Calculated properties

With DFT-r2SCAN, we obtain for rock-salt GaN an energy relative to the wurtzite structure of 405.2 meV/atom.